Within PBEsol+U+SOC, the (010) face of Na1 Ni1 O2 (No. 14) (4.5 Å film) is found to have a magnetic moment of 0.25 μB per atom.

Fe1 Mn2 Ni4 Pd4 Pt1 (No. 1) was studied in PET-OMat-S (machine-learned potential), where its transverse sound velocity v$_t$ of the polycrystalline aggregate equals 2.678 km/s and its Debye temperature Θ$_D$ from the average sound velocity equals 374.5 K.

Within r2SCAN+SOC, Ta substituting for Sc (3-fold site) in P3 Sc4 Te1 (No. 194) (3.12% Ta) is found to have a density of states N(E) averaged over approximately E$_F$ ± 0.4 eV of 0.301 states/eV per atom.

The (100) surface of V6Mo (C2/m) (8.9 Å film) was studied in DFT (r2SCAN), where its surface energy σ equals 3.03 J/m^2.

The (010) face of ordered Mg$_{0.2}$Cd$_{0.2}$Zn$_{0.6}$Te (No. 8) (6.6 Å film) was studied in hybrid DFT (HSE06), where its surface energy σ equals 0.29 J/m^2.

Neutral antisite Ir on the Ti sublattice in Co4 Ir2 Ta1 Ti1 (No. 25) (32-atom cell) was studied in DFT-PBEsol, where its density of states N(E) averaged over approximately E$_F$ ± 0.4 eV equals 1.018 states/eV per atom.

Ag1 Ba1 Si1 (No. 194) was studied in PET-OMAD-S (machine-learned potential), where its ΔE$_f$ equals -0.29 eV/atom.

The (0001) face of Al3 Zn2 (No. 164) (11.5 Å film) was studied in hybrid DFT (HSE06), where its calculated band gap E$_g$ equals 0.00 eV.

Bi substituting for Pt in 1T-PtTe$_2$ (1 in 9) was studied in r2SCAN+D3(BJ)+SOC (remark: doubtful: it includes the strain energy of another functional's geometry), where its substitution energy E$_{sub}$ equals 1.97 eV.

Within hybrid DFT (HSE06), ordered AgAl$_{0.5}$Ga$_{0.5}$ClBr$_3$ (No. 1) (remark: doubtful: the cell may not be fully relaxed) is found to have a mass density of 3.413 g/cm^3, a length of lattice vector a of 6.927 Å, a unit cell dimension b of 7.043 Å and a unit-cell parameter c of 8.761 Å.

The neutral Al vacancy in ordered In$_{0.5}$Al$_{0.5}$As$_{0.5}$Sb$_{0.5}$ (No. 156) (36-atom cell, from the pure elements) was studied in BEEF-vdW (remark: doubtful), where its formation enthalpy equals 2.41 eV.

Within BEEF-vdW, Sn substituting for Li in alpha-Li$_2$O (1 in 16) is found to have a calculated largest gap near E$_F$ of 0.877 eV and a calculated ε(lowest unoccupied) − ε(highest occupied) of 0.153 eV. As measured, undoped Li2O (Fm-3m) has a band gap of 8.0 eV (single crystal).

Au substituting for B in wurtzite BP (P63mc) (1 in 36) was studied in DFT (LDA), where its calculated largest gap near E$_F$ equals 0.299 eV and its calculated ε(lowest unoccupied) − ε(highest occupied) equals 0.000 eV. As measured, undoped BP (adamantine, F-43m) has a band gap of 2.0 eV (300 K).

Within optPBE-vdW, a neutral O vacancy (site 1 of 2) in SrCaCr2O8 (I-4m2) (36-atom cell, from the pure elements) (remark: doubtful: it includes the strain energy of another functional's geometry) is found to have a formation enthalpy of 3.96 eV.

Within DFT (r2SCAN), the neutral Au vacancy (next to 4 Al, 6 Au, 3 Mg and 1 Sc) in Al2 Au4 Mg1 Sc1 (No. 166) (32-atom cell, from the pure elements) is found to have a formation enthalpy of 0.80 eV.

N substituting for Se in 2Ha-TaSe$_2$ (1 in 16) was studied in r2SCAN+rVV10 (remark: doubtful: it includes the strain energy of another functional's geometry), where its substitution energy E$_{sub}$ equals 0.66 eV.